Formula & Space group & Functional & Calculated band gap [eV] \\
\hline
VScLa$_2$ & Pmm2 & LDA & 0.0 \\